Simulation summary

Calculations on intermetallic Y₂PtAg (Amm2) with PBEsol yield an energy of formation of -0.78 eV per atom. With PBEsol, we obtain for Au₃PSe₄ (Pmn2₁) an energy of formation of 0.06 eV per atom.